| formula | system | functional | shortest bond from adsorbate S to surface Cu [angstrom] |
|---|---|---|---|
| adsorbed S atom on the bare (111) surface of copper | coverage 1.14 per nm² | r²SCAN+rVV10 | 2.20 |